First-principles data

According to r2SCAN, a neutral La-site vacancy (VLa) in tetragonal LaY₅Al₄ (space group P4/mmm) (simulation box of 40 atoms) has a mean outward displacement of first-shell atoms from the defect site of -0.111 Å and a largest atomic shift in the host crystal of 0.747 Å.
At the vdW-DF3-opt1 level, tetragonal NiAu₃ (space group P4/mmm) shows a mean density of states in a window of roughly ±0.2 eV centred on E_F of 0.524 states/eV per atom and an average electron speed at the Fermi level of 5.556 10⁵ m/s.
At the MACE-MPA-0 (machine-learned potential) level, W at the Ta position (WTa) in AlB2-type tantalum diboride (sublattice concentration 1/8) shows a substitution energy E_sub of 1.78 eV.
According to r2SCAN, Ti at the Fe position (TiFe) in monoclinic AgFeS₂O₈ (space group C2/m) (sublattice concentration 1/4) (remark: not the ground state; doubtful) has a substitution energy E_sub of -4.58 eV.
At the PBEsol level, Hf4NO (space group P21/c) shows a compression modulus of 189 GPa.
At the WC level, a (101̄1) slab of Ni₂AuIn₄ (~7 Å thick, indexed on the ordered crystal's axes, outermost In replaced by Ag) shows a workfunction of 4.09 eV.
At the r2SCAN level, tetragonal Sc₅Co₄Sn (space group P4/mmm) (remark: doubtful: it relaxed to a cell whose proportions differ from the given one's by over 8%; without LO-TO splitting) shows a highest phonon wavenumber at q = 0 (without LO–TO splitting) of 302 cm-1.
At the HSE06 level, the (010) surface of Nb3WMo2 (space group Cm) (4.8 Å film) (remark: doubtful: it includes the strain energy of another functional's geometry) shows a γ_surf of 3.28 J m⁻².
At the rSCAN level, neutral Ga on the In site (GaIn) in rhombohedral ordered MgIn₁.₅Ga₀.₅O₄ (space group R3̄m) (pure-element reservoirs, 56-atom supercell) (remark: doubtful: it includes the strain energy of another functional's geometry) shows a defect formation enthalpy ΔH_f of -0.74 eV.
At the HSE06 level, a (010)-oriented surface of orthorhombic BaZnGa (space group Pnma) (slab thickness = 7.3 Å) shows a theoretical energy gap of 0.00 eV.
At the r²SCAN+D3(BJ) level, Cl at the S position (ClS) (site 3 of 4) in monoclinic PtSTe (space group Pm) (sublattice concentration 1/16) shows a substitution energy E_sub of -0.01 eV.
According to HSE06, a (112̄0)-oriented surface of trigonal SrGeTeO₆ (space group P312) (slab thickness = 10.2 Å) has a γ_surf of 1.18 J m⁻².
At the PBEsol level, a neutral O interstitial in Zr8C3N2 (space group C2/m) (26-atom cell, from the pure elements) shows a defect formation enthalpy ΔH_f of -5.88 eV.
At the PBEsol level, Co at the Al position (CoAl) in chalcopyrite silver aluminum telluride (sublattice concentration 1/8) (remark: doubtful) shows a theoretical largest eigenvalue gap in the neighborhood of the Fermi level of 0.353 eV. Experiment gives undoped AgAlTe2 (I-42d) a band gap of 2.27 eV.
According to HSE06, a (101̄1)-oriented surface of hexagonal europium (space group P6₃/mmc) (slab thickness = 11.6 Å) (remark: doubtful: it includes the strain energy of another functional's geometry) has a γ_surf of 0.41 J m⁻².
According to HSE06, O substituting for C (next to 3 Hf and 3 Zr) in Hf3ZrC2N2 (space group R3m) (1 in 8) has a substitution energy E_sub of -2.67 eV.